DFT results

Co1 F11 Na1 Zr2 (space group #12); r2SCAN+U (remark: has imaginary modes); most imaginary phonon frequency: -66 cm-1; highest phonon frequency: 671 cm-1; highest longitudinal phonon frequency at gamma: 671 cm-1